formula, space group, case, method, remark, result
non-crystalline AlF3, -, "reaction Al(CH3)2* + F* + Al(CH3)3(g) → Al(CH3)3* + AlF(CH3)2(g) at a top Al atom (originally bonded to 5 F), 1.39 nm² slab cell", r²SCAN+rVV10, not checked against measurements; a state may be metastable; one site of one small amorphous model, reaction energy of ligand uptake 0.84 eV
wurtzite gallium(III) nitride, P63mc, "Ge_N center, charge 0, spin 1/2, about C1 symmetry, nucleus: Ge with 4 Ga at 2.24 to 2.33 Å, part of the defect and with the most spin", r²SCAN on HSE06 geometries, the isotropic part lacks core polarization, ⁷³Ge Fermi contact hyperfine interaction 8.68 MHz; b(⁷³Ge) (hyperfine tensor with A∥ = a + 2b) -26.6 MHz
gas-phase reaction VO(OiPr)3 + HF → VOF(OiPr)2 + iPrOH, -, -, transition-state theory on PBE0-D3(BJ), not checked against measurements; the barrier from the reactants' complex may be much higher, log10 of the pseudo-first-order rate constant in s⁻¹ at 100 Pa of co-reactant and 200 °C 1.0; log10 of the pseudo-first-order rate constant in s⁻¹ at 100 Pa of co-reactant and 300 °C 1.4; log10 of the pseudo-first-order rate constant in s⁻¹ at 100 Pa of co-reactant and 400 °C 1.6
(101) surface of α-cristobalite SiO2 with 4.9 Q³ silanols per nm², -, "reaction O-SiH2(NEt2)* + H → O-SiH2(NEtCHMe)* + H2 (hydrogen abstraction by a radical; following O-H* + SiH2(NEt2)2 → O-SiH2(NEt2)* + HNEt2; the grafted Si is bonded to one O of the surface), A_cell = 1.63 nm²", RPBE//r²SCAN+rVV10, not checked against measurements; no other adsorption site was searched, pre-reaction adsorption energy (negative = energetically favorable) 0.10 eV